Computed values

At the HSE06 hybrid DFT level, triclinic Cs3Ca3SeI8 in P1 (close pair) shows a minimum Se–Se separation of 2.396 Å.